Calculated properties

We ran r2SCAN+rVV10 on Bi4Se5 (R-3m) and found that its magnetic moment is 0.00 μB/atom.
We ran r2SCAN+rVV10 on NiTiTe$_{2}$ (nickel titanium telluride) (Pmna) and found that its magnetic moment is 0.00 μB/atom.
We ran r2SCAN+U on FeSc2GaO6 (Pna21) and found that its largest atomic moment is 3.92 μB, its magnetisation is 0.00 T and its lead of parallel spins over the best other order is -2.1 meV per magnetic atom.
When Sc$_{2}$WOs$_{4}$IrB$_{2}$ (P4/mbm) is calculated with r²SCAN, the magnetic moment is 0.00 μB/atom.